formula, space group, case, functional, remark, result
LiBaP, P63/mmc, "neutral Li vacancy, 24-atom cell, from the pure elements", LAK, doubtful: it includes the strain energy of another functional's geometry, formation energy E_f 1.7 eV
LaNiRuGe2, I-4m2, "(100) face, 10.2 Å slab", HISS, -, calculated bandgap energy 0.0 eV
RhPtNi2Ge2, P4mm, -, DFT-LDA, -, density of states within about 0.4 eV of the Fermi energy 0.522 states/eV per atom
Sr4RuGaO8, Cmmm, "neutral O vacancy (next to 1 Ga), 28-atom cell", HSE06 hybrid DFT, not the ground state, calculated HOMO-LUMO gap 1.589 eV; total spin moment ms of the cell 4 μ_B; maximum site-projected spin moment 1.288 μ_B
Ga6P5As, P31m, "C atom occupying a P lattice site (C_P) (site 1 of 2), on 1 of 15 sublattice sites", r2SCAN meta-GGA, -, calculated widest band gap in the vicinity of the Fermi level 1.556 eV; calculated HOMO-LUMO gap 0.000 eV
Zr2Ta2WC5, Cm, "Al atom occupying a Zr lattice site (Al_Zr) (site 2 of 2), on 1 of 6 sublattice sites", r2SCAN+SOC, doubtful: it includes the strain energy of another functional's geometry, substitution energy E_sub 2.9 eV
V7Co6, -, "(10-11) film, about 8 Å thick", HSE06 hybrid DFT, "doubtful: a missing or small moment may come from starting with too little spin, or none", electron work function 4.3 eV
LiCdI3, C2/m, "nanosheet, 2L", HSE06+D3, -, calculated minimum direct band gap 3.794 eV
TiSn4S2Se8, P3m1, "neutral S on the Se site (S_Se) (site 2 of 8), calculated in a cell of 60 atoms", TM, "doubtful: the cells may differ in a second way, such as a distortion that only some of them made, so their differences needn't come from the stated change", calculated widest band gap in the vicinity of the Fermi level 0.271 eV; calculated HOMO-LUMO gap 0.271 eV
Pb4CdS5, I4, "(110) face, 6.5 Å slab", HSE06 hybrid DFT, -, VBM depth below vacuum 5.1 eV
Ru3Ir2Cu2Al3, P-1, "neutral Ru-on-Ir antisite, 30-atom cell, from the pure elements", r2SCAN+SOC, doubtful: it includes the strain energy of another functional's geometry, formation energy E_f 0.6 eV
UPb2TeO8, P2_1/c, "(001) face, 7.9 Å slab", r2SCAN meta-GGA, -, VBM depth below vacuum 6.2 eV
RuNi2Cu2, R-3m, "(0001) surface, 10.2 Å film", r2SCAN meta-GGA, -, mean nearest-neighbour distance 2.485 angstrom; film thickness t from the outermost nuclear positions 8.080 angstrom; minimum atomic pair distance r_min 2.472 angstrom
Ru3CoAl4, I4/mmm, "(100) surface, 6.2 Å film", HSE06 hybrid DFT, -, calculated bandgap energy 0.0 eV
nickel orthovanadate, Cmce, -, vdW-DF-cx, doubtful: it includes the strain energy of another functional's geometry, E_f -1.8 eV per atom
MnPt3, P6_3/mmc, "(0001) face, 11.2 Å slab", GAM, -, electron work function 5.0 eV
AgIn3As2S2, P-4m2, "neutral In vacancy (next to 4 As), 32-atom cell", r2SCAN meta-GGA, -, calculated widest band gap in the vicinity of the Fermi level 0.403 eV; calculated HOMO-LUMO gap 0.000 eV
NiAu2In, I4/mmm, -, HISS, -, density of states within about 0.2 eV of the Fermi energy 0.303 states/eV per atom; avg. Fermi velocity vF 12.42 10⁵ m/s
VCrMnGe, F-43m, "(110) surface, 4.1 Å film", r2SCAN+rVV10, doubtful, electron work function 4.4 eV
NbPdSi, Pnma, "(110) face, 8.1 Å slab", HISS, -, density of states within about 0.2 eV of the Fermi energy 0.452 states/eV per atom
ZrV2Te6, C2/m, "nanosheet, 1-layer-thick film", rVV10, -, energy of cleavage 0.4 J/m2
Sr4Mg3Al, P4/mmm, -, r2SCAN meta-GGA, -, a 4.099 angstrom; unit-cell edge length c 16.79 angstrom; D_calc 2.650 g/cm3; mean nearest-neighbour distance 3.555 angstrom; minimum atomic pair distance r_min 3.454 angstrom
WMo4Ge10, Fmmm, "Bi atom occupying a Ge lattice site (Bi_Ge) (next to 5 Ge, 2 Mo and 3 W), on 1 of 30 sublattice sites", r2SCAN meta-GGA, -, a 4.719 angstrom; b lattice parameter 8.263 angstrom; unit-cell edge length c 23.57 angstrom; mean dopant–neighbour distance over the 10 closest atoms 2.820 angstrom; per-atom volume change ΔV/V0 1.859 %
ScCuIn, P6_3/mmc, -, HSE06 hybrid DFT, doubtful: it includes the strain energy of another functional's geometry, E_f -0.4 eV per atom
Ca2IrPd3Ga4, P-4m2, "neutral Ir on the Pd site (Ir_Pd) (4-fold site), pure-element reservoirs, 30-atom supercell", r2SCAN+SOC, doubtful: it includes the strain energy of another functional's geometry, formation energy E_f 0.3 eV
Fe2NiGa, I4/mmm, "(100) face, 5.2 Å slab", BEEF-vdW, -, electron work function 4.6 eV
Mo2Co5Rh, Amm2, -, HSE06 hybrid DFT, -, calculated bandgap energy 0.0 eV
hafnium diselenide, R-3m, -, SCAN, doubtful: it includes the strain energy of another functional's geometry, E_f -1.5 eV per atom
V2MoFe, P4/mmm, "neutral Mo on the vanadium site (Mo_V), pure-element reservoirs, 32-atom supercell", r2SCAN meta-GGA, -, formation energy E_f 0.8 eV
In2AlAs3, Cmc2_1, -, N12-SX, -, calculated bandgap energy 1.3 eV
MgLa2NbO6, R-3, "(11-20) face, 8.6 Å slab", DFT (PBEsol), -, density of states within about 0.2 eV of the Fermi energy 0.319 states/eV per atom
SrRuIrSi2, I-4m2, "(100) face, 12.5 Å slab", HSEsol, -, calculated bandgap energy 0.0 eV